Formula; System; Method; Remark; Result
Si(111) capped by a monolayer of H, one on each topmost Si; "etch step (*Si)2SiF2 + F2(g) → (*Si)SiF3 + *SiF (F2 breaking the Si-Si back bond; once the site has reacted with 1 HF), 1.15 nm² cell"; r2SCAN+rVV10; "a ligand bridges two atoms, which the equation doesn't show; other bonds change too"; ΔZPE of reaction (separated reactants → product) 0.06 eV
α-cristobalite SiO2(101) with single silanols (one OH per surface Si) at 4.9 per nm²; "reaction O-Zr(NMe2)3* + NH3 → O-Zr(NH2)(NMe2)2* + HNMe2 (co-reactant's ligand exchange; following O-H* + Zr(NMe2)4 → O-Zr(NMe2)3* + HNMe2; the grafted Zr is bonded to one O and one OH of the surface), 1.63 nm² cell"; r2SCAN+rVV10; other bonds change too; ZPE contribution to the overall reaction energy, with reactants and products both at infinite separation 0.14 eV
2×1-reconstructed Si(001) with rebonded SB steps, otherwise Cl-terminated; reaction H* + H* → H2(g) (recombinative desorption) at two neighbouring rebonded atoms at a step's foot (Ge-H and Ge-H), 4.73 nm² cell; r2SCAN+rVV10; a state with two lone dangling bonds may have a lower, spin-polarized form; difference in zero-point energy between the separated products and the reactant state (products minus reactant) -0.14 eV